According to DFT-PBEsol, the band of the Hf-Cl stretch of Cl bonded to Hf (the higher in wavenumber of 2 such; one mode per cell) at the reacting site before the step O-H* + O-HfCl3* → (O)2HfCl2* + HCl (earlier: HfCl4 binds at O-H and loses Cl as HCl; one surface proton had also moved) on hydroxylated (001) face of monoclinic-phase HfO2 with bridge-bonded OH at an areal density of 7.6 nm⁻² (1.1 nm² per periodic cell) has a mean length of the stretching bonds of 2.365 Å.